PBEsol predicts that rhombohedral Ti2ZnN in #166 has an intrinsic resistivity at 300 K of 35.2 μΩ cm.